Calculations on monoclinic TiZrHfS2Se4 [Cm] with PET-OMAD-S (machine-learned potential) (remark: doubtful: it includes the strain energy of another functional's geometry) yield an energy of mixing ΔE_mix (reference states: Hf2TiS2Se4 and Zr2TiS2Se4, both in space group C2/m) of -0.029 meV atom⁻¹.